First-principles data

Q: What does DFT-HSE06 give for orthorhombic magnesium zirconium nitride (Mg4ZrN4) (space group Cmcm, #63)?
A: The magnetic moment is 0.00 μB/atom.

Q: What does r2SCAN+U give for Na4Mg2CrSiO8 (space group P1) (remark: the magnetic order is undecided)?
A: The magnetic moment is 0.12 μB/atom.

Task: estimate the r2SCAN+U result for post-perovskite Fe2O3 (space group Cmcm).
Answer: magnetic moment 0.00 μB/atom
In experiments on Fe2O3 (γ (maghemite), cubic), the saturation moment per atom is 0.48 μB.

Q: What does r2SCAN+rVV10 give for Sr3LaBi3 (space group Cc)?
A: The magnetic moment is 0.00 μB/atom.

Q: What does r2SCAN+rVV10 give for triclinic Ga3OBr5 (space group P-1, #2)?
A: The magnetic moment is 0.00 μB/atom.

Task: estimate the DFT-r2SCAN result for tetragonal Mg2HfZr2 intermetallic (space group I4/mmm, #139).
Answer: magnetic moment 0.00 μB/atom

Task: estimate the DFT-r2SCAN result for rhombohedral LaY2Mg intermetallic (space group R-3m, #166).
Answer: magnetic moment 0.00 μB/atom

Task: estimate the DFT-PBEsol result for hexagonal calcium lanthanum silicide (CaLa3Si8) (space group P6/mmm, #191).
Answer: magnetic moment 0.00 μB/atom

Q: What does r2SCAN+rVV10 give for HgGeS (space group Pmn21)?
A: The magnetic moment is 0.00 μB/atom.

Task: estimate the DFT-r2SCAN result for rhombohedral K4Ca(CN2)3 (space group R-3m, #166).
Answer: magnetic moment 0.00 μB/atom

Q: What does DFT-r2SCAN give for KSbO3-type Bi3Os3O11 (remark: the magnetic order is undecided)?
A: The magnetic moment is 0.04 μB/atom.

Q: What does r2SCAN+rVV10 give for monoclinic gallium bismuth antimonide (Ga8Bi3Sb5) (space group Pm, #6)?
A: The magnetic moment is 0.00 μB/atom.

Task: estimate the DFT-r2SCAN result for CaC2 (space group Cmcm).
Answer: magnetic moment 0.00 μB/atom

Task: estimate the DFT-r2SCAN result for MnNi4Al3 (space group Im-3m).
Answer: magnetic moment 0.00 μB/atom

Task: estimate the r2SCAN+rVV10 result for tetragonal magnesium gallium telluride (Mg3Ga2Te4) (space group I4_1/amd, #141).
Answer: magnetic moment 0.00 μB/atom

Task: estimate the DFT-r2SCAN result for trigonal zinc aluminum arsenide (ZnAl5As6) (space group P31m, #157).
Answer: magnetic moment 0.00 μB/atom